barium selenite (Fm-3m); HSE06 hybrid DFT; computed smallest direct gap 5.30 eV; D_calc 3.33 g/cc; energy above the convex hull of competing phases 156 meV/atom